First-principles data

r2SCAN gives an O atom (bonded to 1 In, 1 Ga and 1 Zn; 3.23 Å from the defect) at an O vacancy holding one H (charge +1; as H on metal; the missing O was bonded to 2 In and 2 Zn; nearest metals In at 2.0 Å, Zn at 2.2 Å, In at 2.2 Å, Zn at 2.3 Å and Ga at 3.4 Å) in a-InGaZnO4 at a low density of 5.24 g/cm³ (remark: not checked against measurements; a learned potential made the glass; without the cell's charged background, about 0.2 eV higher per unit of positive charge; with the core hole its sign may differ) an initial-state O 1s binding-energy shift (relative to its element's mean in the defect-free film) of -0.21 eV and an initial-state O 1s binding-energy shift (relative to the same atom without the defect) of 0.20 eV.